With GGA-PBEsol, we obtain for BaSrZr2O6 (Amm2) a distance from oxygen to the furthest atom in its first coordination sphere of 2.107 Å.
With GGA-PBEsol, we obtain for Si2COS (Cc, no. 9) (under uniaxial strain of -1.6% in the [010] direction) a distance from oxygen to the furthest atom in its first coordination sphere of 1.664 Å and an average Poisson strain of 0.158 %.